First-principles data

OFR2 predicts that Be4Te3O (#215) has an enthalpy of formation of -0.6 eV atom⁻¹. CHGNet 0.3.0 (machine-learned potential) predicts that Al4CO4 (#36) (+1.5% uniaxial strain along [001]) (remark: without LO-TO splitting) has a top zone-centre optical mode of 793 1/cm.